PBEsol predicts that MoTa2Si (space group #131) has an electronic DOS in a window of about ±0.2 eV centered on the Fermi energy of 0.450 states/eV per atom, a G_Hill of 125.2 GPa, an aggregate Young's modulus Y (VRH) of 318.1 GPa, an elastic modulus C11 of 432.9 GPa, an elastic modulus C12 of 129.5 GPa and an elastic modulus C13 of 125.6 GPa.
HSE06 gives CuAlS2 (space group P-4m2) (at 3 GPa) a calculated smallest valence-to-conduction band gap at the same k-point of 2.962 eV. In experiments on CuAlS2 (I-42d) at ambient pressure, the band gap is 3.6 eV (direct).
PBEsol predicts that LaCaTeSe (space group #160) (remark: without LO-TO splitting) has a highest-frequency Γ mode without LO–TO splitting of 188 cm⁻¹.
HSE06+D3 gives S (space group Cmme) (at 0.5 GPa) a maximum first-shell S–neighbour separation r_max of 1.860 Å and a volume change of -6.167 %.
vdW-DF-cx predicts that InAl5As3Bi3 (space group #156) (in the InAl5As3Sb3 lattice) has a calculated electronic band gap of 0.00 eV.
HISS predicts that Sc5GdTeO12 (space group #1) has a magnetic moment per atom of 0.37 μ_B/atom.
r2SCAN+D3(BJ) gives MoWSe4 (space group #8) (under an applied pressure of 4 GPa) a V/N of 19.1 Å3/atom.
PBEsol predicts that TaRuNiCu (space group Pmmm) (-2.4% biaxial strain in the (001) plane, other dimensions held) has a lowest q = 0 optical phonon frequency ν_opt (minus sign if imaginary) of 153.5 cm⁻¹.